Within HSE06, Mg5S3SeTe [Imm2] (at 2 GPa) is found to have a computed energy band gap of 2.64 eV. Within DD-r2SCANH, scandium orthotantalate (ScTaO₄) [I4̄m2, No. 119] is found to have a computed energy band gap of 5.17 eV. Within r2SCAN, O₃PtSr [Cmcm, No. 63] is found to have a computed energy band gap of 1.30 eV. Within HSE06, Ta5Cr [C2/m] (+1% uniaxial strain along [001]) is found to have a computed energy band gap of 0.00 eV. ordered Ga₀.₂₅Al₀.₇₅As₀.₂₅Sb₀.₇₅ [R3m, No. 160] (-3% [11̄00] uniaxial strain) was studied in PBEsol0, where its computed energy band gap equals 1.38 eV. Within HSE06, NaSScSe [R3m, No. 160] (at the lattice parameters of ScAgSSe) is found to have a computed energy band gap of 2.74 eV. Within HSE06, Ag₂SrZn₂ [I4/mmm, No. 139] is found to have a computed energy band gap of 0.00 eV. AgCo₃Ru₂ [P4/mmm, No. 123] was studied in HSE06 (remark: doubtful: it relaxed to a cell whose proportions differ from the given one's by over 8%), where its computed energy band gap equals 0.00 eV. Within LAK, MnFe2Al [Fm-3m] (remark: not the ground state) is found to have a computed energy band gap of 0.00 eV. Within HSE06, CGeZr₂ [R3m, No. 160] (at the lattice parameters of Ti₂GeC) is found to have a computed energy band gap of 0.00 eV. Within optB88-vdW, Ge₂Si₃Sn [P3m1, No. 156] is found to have a computed energy band gap of 0.00 eV. AgHgInSe₃ [Cm, No. 8] was studied in AK13, where its computed energy band gap equals 0.42 eV.